Crystal	Symmetry	Functional	Electronic density of states near the Fermi level (within about 0.2 eV) [states/eV per atom]
CuNi3In2	P-6m2	GGA-PBEsol	0.497
Sr$_{2}$NbSnO$_{6}$	#87	GGA-PBEsol	0.187